Simulation summary

LaRh2IrAl4 (R-3m) by r²SCAN → ρ × λ (worst axis) 66.7 ×10⁻¹⁶ Ω m²
BaRhIrB2 (I-4m2) by r²SCAN → ρ × λ (worst axis) 50.2 ×10⁻¹⁶ Ω m²
Nb4Re (R-3m) by r²SCAN → ρ × λ (worst axis) 9.94 ×10⁻¹⁶ Ω m²
SrZrTiIr2 (I-4m2) by r²SCAN → ρ × λ (worst axis) 21.7 ×10⁻¹⁶ Ω m²